Q: What does r²SCAN+rVV10 with HSE06 band edges give for the trigonal La2O3 (0001)/GeSe (100) interface, lattice match 2?
A: The barrier height for holes going from La2O3 to GeSe is -2.58 eV and the barrier height for electrons going from GeSe to La2O3 is 1.36 eV.

Task: estimate the r²SCAN+rVV10 with HSE06 band edges result for C2/c BiO2(100) on Pmc21 AlInN2(100) [wurtzite (11-20)].
Answer: barrier height for holes going from BiO2 to AlInN2 -1.18 eV and barrier height for electrons going from AlInN2 to BiO2 -1.39 eV